First-principles data

| Compound | System | Functional | Remark | Electronic reaction energy ΔEr [eV] | Gibbs free energy change at 200 °C for gaseous reactants and products each at 1 bar [eV] | Gibbs free energy change at 300 °C for gaseous reactants and products each at 1 bar [eV] | Gibbs free energy change at 400 °C for gaseous reactants and products each at 1 bar [eV] |
|---|---|---|---|---|---|---|---|
| reaction Ti(N(CH3)2)2Cl2(g) + Si2Cl6(g) + 3 H2(g) → TiSi2(s) + 2 CH3NCH2(g) + 8 HCl(g) | - | r2SCAN+rVV10//rev-vdW-DF2 | this method missed its lab check, putting depositions too far uphill | 9.55 | 5.77 | 5.07 | 4.36 |
| reaction Rh(EtCp)(chd)(g) + 26 H2O(g) → Rh(s) + 13 CO2(g) + 69/2 H2(g) | chd: 1,3-cyclohexadiene | r2SCAN+rVV10//rev-vdW-DF2 | this method missed its lab check, putting depositions too far uphill | 14.82 | -1.76 | -3.95 | -6.23 |
| reaction Ru(cymene)(chd)(g) + 21 CH3OH(g) → Ru(s) + 21 HCHO(g) + 16 CH4(g) | chd: 1,3-cyclohexadiene, cymene: p-cymene | r2SCAN+rVV10//rev-vdW-DF2 | this method missed its lab check, putting depositions too far uphill | 10.09 | -2.63 | -4.71 | -6.78 |
| overall reaction Mo(PF3)6(g) + 6 H2(g) → Mo(s) + 4 PF3(g) + 2 PH3(g) + 6 HF(g) | - | rev-vdW-DF2 | this method missed its lab check, putting depositions too far uphill | 5.86 | 1.46 | 0.53 | -0.38 |
| reaction 2 Rh(acac)(CO)2(g) + 5 Al(CH3)3(g) → Rh2Al5(s) + 2 CH3CCC(CH3)O(g) + 13/2 C2H2(g) + 6 CO(g) + 17 H2(g) | acac: acetylacetonate | r2SCAN+rVV10//rev-vdW-DF2 | this method missed its lab check, putting depositions too far uphill | 28.61 | 10.54 | 7.53 | 4.49 |
| reaction 6 Al(CH3CH(CH2)CH3)3(g) + Ru(chd)(CO)3(g) → RuAl6(s) + C6H6(g) + 9 CH3CH(CH3)CH3(g) + 9 CH3C(CH2)CH3(g) + 3 CO(g) + H2(g) | chd: 1,3-cyclohexadiene | RPBE//rev-vdW-DF2 | this method missed its lab check, putting depositions too far uphill | -3.56 | -15.65 | -17.98 | -20.27 |
| reaction Ir(CH2CHCHCH2)Cp(g) + 47/2 O3(g) → Ir(s) + 9 CO2(g) + 47/2 O2(g) + 11/2 H2O(g) | - | RPBE//rev-vdW-DF2 | this method missed its lab check, putting depositions too far uphill | -84.31 | -93.16 | -95.11 | -97.00 |
| reaction Ti(CH3CH(CH3)O)4(g) + 27/11 Al(CH3)3(g) → TiAl(s) + 16/11 Al(CH3CH(CH3)O)(CH3)2(g) + 28/11 CH3CHCH2(g) + 7/11 CH3CCH(g) + 28/11 CO(g) + 147/22 H2(g) | - | optB88-vdW//rev-vdW-DF2 | this method missed its lab check, putting depositions too far uphill | 11.17 | 3.12 | 1.75 | 0.39 |